Calculated properties

Calculations on perovskite-structured CaTiO₃ ((001) film clamped to the lattice of LaNiO3, space group P21/m, pseudocubic axes a ≤ b, single domain at 0 K and fixed strain) with DFT (PBEsol) (remark: the same calculation in r2SCAN+rVV10 missed its lab check; its symmetry isn't settled; r2SCAN+rVV10 overestimates undoped CaTiO3's permittivity) yield an out-of-plane differential permittivity averaged over fields from −1 to +1 MV/cm of 214, an induced polarization along the film normal at E = 1 MV/cm of 18.86 μC/cm2 and an energy-storage density W at 1 MV/cm normal to the film of 5.03 J/cm³.
Calculations on perovskite-structured LaAlO₃ (stress-free, space group Imma, pseudocubic axes a ≤ b ≤ c, single domain at 0 K and fixed strain) with r2SCAN+rVV10 with PBEsol's Born charges and ε∞ (remark: not checked against measurements; its symmetry isn't settled) yield an effective k value along c over ±1 MV/cm of 26.4, an induced dipole moment per unit volume along c in a 1 MV/cm field of 2.25 μC/cm2 and an energy-storage density W at E = 1 MV/cm (E ∥ c) of 1.12 J/cm³.
Calculations on Ba-substituted perovskite SrTiO₃ (1 Ba on Sr sites per 4 formula units) ((001) film clamped to the lattice of SrMoO3, space group Pmm2, pseudocubic axes a ≤ b, single domain at 0 K and fixed strain) with DFT (PBEsol) (remark: the same calculation in r2SCAN+rVV10 missed its lab check; for one orientation of the dopants; the cell is polar, so this may be a frozen ferroelectric's response; its symmetry isn't settled; omits the quantum motion that keeps real SrTiO3 non-polar) yield an out-of-plane differential permittivity averaged over fields from −1 to +1 MV/cm of 173, an induced polarization along the film normal at E = 1 MV/cm of 15.25 μC/cm2 and an energy-storage density W at 1 MV/cm normal to the film of 6.04 J/cm³.
Calculations on Mg-substituted anatase TiO₂ with 1 Mg on the Ti sublattice and 1 vacancy on the O sublattice per 12 f.u. (lowest arrangement found, stress-free, space group P1, the ideal anatase cell's axes a ≤ b, single domain at 0 K and fixed strain) with DFT (PBEsol) (remark: the same calculation in r2SCAN+rVV10 missed its lab check) yield a relative permittivity εr in the a direction from the D–E chord between ±1 MV/cm of 45.2, a polarization change ΔP along a under 1 MV/cm applied in the dielectrically stiffer sense of 3.83 μC/cm2, a capacitive energy density at an a-axis electric field of 1 MV/cm with the stiffer polarity of 1.89 J/cm³, a ΔPa at E = 1 MV/cm (softer polarity) of 4.01 μC/cm2 and an a-axis stored energy density U at 1 MV/cm for the softer polarity of 2.01 J/cm³.
Calculations on SrTiO₃ perovskite with 1 Sr on Ti sites and 1 oxygen vacancy per 8 f.u. (lowest arrangement found, stress-free, space group P1, pseudocubic axes a ≤ b ≤ c, single domain at 0 K and fixed strain) with r2SCAN+rVV10 with PBEsol's Born charges and ε∞ (remark: this method missed its lab check; seems to include a switch that may be irreversible; the cell is polar, so this may be a frozen ferroelectric's response; omits the quantum motion that keeps real SrTiO3 non-polar) yield a relative permittivity εr in the b direction from the D–E chord between ±1 MV/cm of 211, an induced polarization ΔPb at 1 MV/cm (E ∥ b, polarity with the weaker response) of 4.62 μC/cm2, a charged energy density for a b-axis field of 1 MV/cm with the dielectrically stiffer polarity of 2.15 J/cm³, a field-induced polarization at 1 MV/cm along b in the softer sense of 32.64 μC/cm2 and an energy storage density at 1 MV/cm along b, in the softer direction of 5.27 J/cm³.
Calculations on RP Sr₃Ti₂O₇ ((001) film at 0% biaxial strain, space group I4/mmm, the ideal Ruddlesden-Popper cell's axes a ≤ b, single domain at 0 K and fixed strain) with DFT (PBEsol) (remark: the same calculation in r2SCAN+rVV10 missed its lab check) yield an out-of-plane differential permittivity averaged over fields from −1 to +1 MV/cm of 29.5, an induced polarization along the film normal at E = 1 MV/cm of 2.52 μC/cm2 and an energy-storage density W at 1 MV/cm normal to the film of 1.26 J/cm³.
With DFT (PBEsol), we obtain for perovskite-structured KNbO₃ ((001) film at +2% biaxial strain, space group Amm2, pseudocubic axes a ≤ b, single domain at 0 K and fixed strain) (remark: the same calculation in r2SCAN+rVV10 missed its lab check; the cell is polar, so this may be a frozen ferroelectric's response) an out-of-plane differential permittivity averaged over fields from −1 to +1 MV/cm of 92.4, an induced polarization along the film normal at E = 1 MV/cm of 8.09 μC/cm2 and an energy-storage density W at 1 MV/cm normal to the film of 3.84 J/cm³.
Calculations on TiO₂ in its anatase form ((001) film strained 50% of the way to the lattice of LaNiO3, space group I41/amd, the ideal anatase cell's axes a ≤ b, single domain at 0 K and fixed strain) with DFT (PBEsol) (remark: the same calculation in r2SCAN+rVV10 missed its lab check) yield an out-of-plane differential permittivity averaged over fields from −1 to +1 MV/cm of 29.5, an induced polarization along the film normal at E = 1 MV/cm of 2.52 μC/cm2 and an energy-storage density W at 1 MV/cm normal to the film of 1.26 J/cm³.
Calculations on rutile-structured TiO₂ with Ti-site Ge substitution (4 in 8 f.u.) (one quasi-random cell, stress-free, space group Cm, the ideal rutile cell's axes a ≤ b, single domain at 0 K and fixed strain) with DFT (PBEsol) (remark: the same calculation in r2SCAN+rVV10 missed its lab check; the cell is polar, so this may be a frozen ferroelectric's response; undoped rutile TiO2 comes out much too soft) yield a relative permittivity εr in the b direction from the D–E chord between ±1 MV/cm of 46.8, an induced polarization ΔPb at 1 MV/cm (E ∥ b, polarity with the weaker response) of 3.75 μC/cm2, a charged energy density for a b-axis field of 1 MV/cm with the dielectrically stiffer polarity of 1.85 J/cm³, a field-induced polarization at 1 MV/cm along b in the softer sense of 4.37 μC/cm2 and an energy storage density at 1 MV/cm along b, in the softer direction of 2.29 J/cm³.
Calculations on rutile-structured TiO₂ with 1 aluminum substituted for titanium and 1 interstitially incorporated lithium per 8 formula units (lowest arrangement found, stress-free, space group P1, the ideal rutile cell's axes a ≤ b, single domain at 0 K and fixed strain) with DFT-LDA (remark: the same calculation in r2SCAN+rVV10 missed its lab check; the cell is polar, so this may be a frozen ferroelectric's response; undoped rutile TiO2 comes out much too soft) yield an effective k value along c over ±1 MV/cm of 106, a change in c-axis polarization on applying 1 MV/cm along c with the stiffer polarity of 8.83 μC/cm2, a charged energy density at 1 MV/cm along c, in the less polarisable sense of 4.29 J/cm³, an induced polarization at 1 MV/cm in the softer direction along the c axis of 9.72 μC/cm2 and an ESD at 1 MV/cm (along c, softer polarity) of 4.89 J/cm³.
With DFT (PBEsol), we obtain for a rutile cell of 8 TiO₂ formula units with substitution of 1 Mg for Ti and 2 F for O (lowest arrangement found, stress-free, space group C2/m, the ideal rutile cell's axes a ≤ b, single domain at 0 K and fixed strain) (remark: the same calculation in r2SCAN+rVV10 missed its lab check; undoped rutile TiO2 comes out much too soft) a relative permittivity εr in the b direction from the D–E chord between ±1 MV/cm of 122, an electric-field-induced polarisation in the b direction under 1 MV/cm of 10.75 μC/cm2 and a stored energy density ∫E dP from 0 to 1 MV/cm along b of 4.09 J/cm³.
Calculations on a rutile cell of 8 TiO₂ formula units with substitution of 1 Zn for Ti and 2 F for O (lowest arrangement found, stress-free, space group C2/m, the ideal rutile cell's axes a ≤ b, single domain at 0 K and fixed strain) with DFT (PBEsol) (remark: the same calculation in r2SCAN+rVV10 missed its lab check; undoped rutile TiO2 comes out much too soft) yield a relative permittivity εr in the b direction from the D–E chord between ±1 MV/cm of 116, an electric-field-induced polarisation in the b direction under 1 MV/cm of 10.19 μC/cm2 and a stored energy density ∫E dP from 0 to 1 MV/cm along b of 4.28 J/cm³.
Calculations on a rutile TiO₂ supercell (8 formula units) with 1 Sc and 1 V substituting for Ti atoms (lowest arrangement found, stress-free, space group P1, the ideal rutile cell's axes a ≤ b, single domain at 0 K and fixed strain) with DFT (PBEsol) (remark: the same calculation in r2SCAN+rVV10 missed its lab check; the cell is polar, so this may be a frozen ferroelectric's response; undoped rutile TiO2 comes out much too soft) yield an effective k value along c over ±1 MV/cm of 80.1, a change in c-axis polarization on applying 1 MV/cm along c with the stiffer polarity of 6.99 μC/cm2, a charged energy density at 1 MV/cm along c, in the less polarisable sense of 3.46 J/cm³, an induced polarization at 1 MV/cm in the softer direction along the c axis of 7.02 μC/cm2 and an ESD at 1 MV/cm (along c, softer polarity) of 3.48 J/cm³.
Calculations on rutile TiO₂ with 2 Ti replaced by Al and 1 oxygen vacancy in a supercell of 16 formula units (lowest arrangement found, (101) film strained 50% of the way to the lattice of MoO2, space group P1, the ideal rutile cell's axes, single domain at 0 K and fixed strain) with DFT-LDA (remark: the same calculation in r2SCAN+rVV10 missed its lab check; the rutile cell can't hold a distortion that may lower it; for one orientation of the dopants; seems to include a switch that may be irreversible; the cell is polar, so this may be a frozen ferroelectric's response; undoped rutile TiO2 comes out much too soft) yield an out-of-plane differential permittivity averaged over fields from −1 to +1 MV/cm of 207, an out-of-plane induced polarization at 1 MV/cm (stiffer sense) of 10.32 μC/cm2 and a stored energy density at an out-of-plane field of 1 MV/cm in the stiffer direction of 4.52 J/cm³.
With DFT (PBEsol), we obtain for a periodic stack of TiO₂ and GeO₂ (001) layers sharing one rutile lattice (5 and 1 cation planes in turn, stress-free, space group C2/m, the ideal rutile cell's axes a ≤ b, single domain at 0 K and fixed strain) (remark: the same calculation in r2SCAN+rVV10 missed its lab check; undoped rutile TiO2 comes out much too soft) a finite-field dielectric constant along the stacking direction between ±1 MV/cm of 160, an out-of-plane ΔP at E = 1 MV/cm of 14.09 μC/cm2 and an energy storage density at 1 MV/cm perpendicular to the layers of 6.27 J/cm³.
Calculations on perovskite (BaTiO₃)_8 containing 1 Ti-site Y and 1 O-site F (lowest arrangement found, stress-free, space group P1, pseudocubic axes a ≤ b ≤ c, single domain at 0 K and fixed strain) with DFT (PBEsol) (remark: the same calculation in r2SCAN+rVV10 missed its lab check; the cell is polar, so this may be a frozen ferroelectric's response) yield a relative permittivity εr in the a direction from the D–E chord between ±1 MV/cm of 37.8, a polarization change ΔP along a under 1 MV/cm applied in the dielectrically stiffer sense of 2.93 μC/cm2, a capacitive energy density at an a-axis electric field of 1 MV/cm with the stiffer polarity of 1.43 J/cm³, a ΔPa at E = 1 MV/cm (softer polarity) of 3.58 μC/cm2 and an a-axis stored energy density U at 1 MV/cm for the softer polarity of 1.87 J/cm³.